the gas-phase dissociative ionization e⁻ + AsMe3 → AsMe2 + CH3⁺ + 2 e⁻
functional: r²SCAN-D4//ωB97X-D3(BJ)
remark: not checked against measurements
thermochemical threshold energy at 0 K: 12.67 eV

polar dissociation of an isolated C₂H₅Br molecule to C₂H₅⁺ and Br⁻ by electron impact, parent molecule: bromoethane
functional: B2GP-PLYP-D3(BJ)//ωB97X-D3(BJ)
remark: not checked against measurements
thermochemical threshold energy at 0 K: 7.73 eV

gas-phase dissociative electron attachment e⁻ + InHMe → InMe⁻ + H
functional: PBE0-D3(BJ)//ωB97X-D3(BJ)
remark: not checked against measurements
thermochemical threshold energy at 0 K: 1.15 eV

electron-attachment-induced cleavage of vapor-phase NFCl₂ into neutral NFCl and the atomic chlorine anion
functional: CCSD(T)//ωB97X-D3(BJ)
remark: not checked against measurements
thermochemical threshold energy at 0 K: -2.03 eV

gas-phase dissociative electron attachment e⁻ + Nb(O)Me2 → Nb(O)Me⁻ + CH3
functional: B2GP-PLYP-D3(BJ)//ωB97X-D3(BJ)
remark: not checked against measurements; a ground state's spin is unsure
thermochemical threshold energy at 0 K: 2.08 eV

AsH⁺ + CF₃⁻ channel in the electron-impact ion-pair dissociation of gas-phase AsH(CF₃)
functional: ωB97M-V//ωB97X-D3(BJ)
remark: not checked against measurements
thermochemical threshold energy at 0 K: 10.17 eV

the gas-phase dissociative ionization e⁻ + SiBr2I2 → SiBr2I + I⁺ + 2 e⁻
functional: PBE0-D3(BJ)//ωB97X-D3(BJ)
remark: not checked against measurements
thermochemical threshold energy at 0 K: 13.23 eV

gas-phase dissociative electron attachment e⁻ + TeMe(CF3) → TeMe⁻ + CF3
functional: r²SCAN-D4//ωB97X-D3(BJ)
remark: not checked against measurements
thermochemical threshold energy at 0 K: 0.48 eV

the gas-phase dissociative ionization e⁻ + AlMe2(OAc) → AlMe2⁺ + OAc + 2 e⁻
functional: B2GP-PLYP-D3(BJ)//ωB97X-D3(BJ)
remark: not checked against measurements
thermochemical threshold energy at 0 K: 12.07 eV

gas-phase dissociative ionization e⁻ + Ru(CO)4(thf) → Ru(CO)4 + THF⁺ + 2 e⁻, thf: tetrahydrofuran
functional: ωB97M-V//ωB97X-D3(BJ)
remark: not checked against measurements
thermochemical threshold energy at 0 K: 9.88 eV

gas-phase dissociative electron attachment e⁻ + SnMe3(dmp) → SnMe3⁻ + dmp, dmp: 3-dimethylaminopropyl
functional: ωB97M-V//ωB97X-D3(BJ)
remark: not checked against measurements
thermochemical threshold energy at 0 K: 1.39 eV

the gas-phase dissociative electron attachment e⁻ + MoI2 → MoI⁻ + I
functional: r²SCAN-D4//ωB97X-D3(BJ)
remark: not checked against measurements
thermochemical threshold energy at 0 K: 1.17 eV

gas-phase dissociative ionization e⁻ + Ni(dmap) → Ni⁺ + dmap + 2 e⁻, dmap: 1-dimethylamino-2-propoxo
functional: B2GP-PLYP-D3(BJ)//ωB97X-D3(BJ)
remark: not checked against measurements; the double hybrid and the other functionals disagree; spin-contaminated; an electronic state is unsure
thermochemical threshold energy at 0 K: 10.44 eV

gas-phase dissociative electron attachment e⁻ + Ti(CH2SiMe3)Cl3 → TiCl3 + CH2SiMe3⁻
functional: B2GP-PLYP-D3(BJ)//ωB97X-D3(BJ)
remark: not checked against measurements
thermochemical threshold energy at 0 K: 1.80 eV

gas-phase dissociative ionization e⁻ + SiMe2(iBu) → SiMe(iBu)⁺ + CH3 + 2 e⁻
functional: ωB97M-V//ωB97X-D3(BJ)
remark: not checked against measurements
thermochemical threshold energy at 0 K: 9.99 eV

gas-phase dissociative electron attachment e⁻ + TiCpH2 → TiCpH⁻ + H
functional: CCSD(T)//ωB97X-D3(BJ)
remark: not checked against measurements; a ground state's spin is unsure
thermochemical threshold energy at 0 K: 2.29 eV